DFT results

rhombohedral Ti3CoPt2Ge3 (R32)
functional: r2SCAN meta-GGA
D(E) averaged from about 0.4 eV below to about 0.4 eV above EF: 0.586 states/eV per atom
max. Γ phonon freq. (computed cell): 283.1 cm^-1

rhombohedral NaAlSbH (R3m)
functional: r2SCAN meta-GGA
volume: 23.6 Å3/atom

NbRh2Zn (P4/mmm)
functional: optB86b-vdW
volume: 14.7 Å3/atom

hexagonal SrCuGe (P6_3/mmc)
functional: DFT (PBEsol)
formation energy per atom: -0.42 eV atom⁻¹